Calculated properties

| crystal | functional | remark | result |
|---|---|---|---|
| lattice diffusion of Ag in fcc Cu | r2SCAN meta-GGA | this method missed its lab check | Q (formation + migration) 1.80 eV |
| C diffusion along the Σ3 (111)[1-10] symmetric tilt grain boundary in fcc Rh | RPBE | the same calculation in r2SCAN missed its lab check | Q along [11̄0] (formation + migration) 1.34 eV; Q along [112̄] (formation + migration) 1.34 eV; activation energy in the easiest direction minus the bulk value -0.20 eV; Qgb − Qv + E_seg (minimum over directions, E_seg < 0 for segregation) -0.20 eV |